[B2GP-PLYP-D3(BJ)//ωB97X-D3(BJ)] the gas-phase ion-pair formation e⁻ + MoO2FCl → MoOFCl⁺ + O⁻ + e⁻ (remark: not checked against measurements): thermochemical threshold energy at 0 K = 14.34 eV